Simulation summary

With RPBE//rev-vdW-DF2, we obtain for the reaction AlH(N(CH3)2)2* → Al(N(CH3)2)2* + H* on Al/Ru-terminated RuAl(110) (remark: this method puts whole depositions too far uphill) a ΔE of reaction with adsorbates at infinite separation of 0.24 eV. With optB88-vdW//rev-vdW-DF2, we obtain for CHCCHCHCCH2C* → CCH2CCHCHCC* + H* on Ir(100) (remark: not checked against measurements) a ΔE of reaction with adsorbates at infinite separation of 0.33 eV. Calculations on the reaction BH2F* → BH2* + F* on Rh(100) with optB88-vdW//rev-vdW-DF2 (remark: not checked against measurements) yield a ΔE of reaction with adsorbates at infinite separation of -1.09 eV.